{"compound": "Pd7 Ru1", "space_group": "Fm-3m", "system": "Mn replacing Ru, 1 in 4", "method": "DFT (PBEsol)", "lattice constant a [Å]": 7.725, "mean distance from the doped site to its 12 nearest neighbours [Å]": 2.741, "change in volume per atom [%]": 0.236}